At the WC level, K3ClBr2 (No. 164) shows a calculated VBM–CBM gap of 4.44 eV.

According to vdW-DF-cx, Sn2PtSe6 (No. 148) has a calculated VBM–CBM gap of 0.23 eV.

At the B3LYP level, AlAg2BSe4 (No. 82) shows a calculated VBM–CBM gap of 2.70 eV.

At the B3LYP+SOC level, SrHOI (P63mc) (at 3 GPa) shows a calculated VBM–CBM gap of 4.92 eV.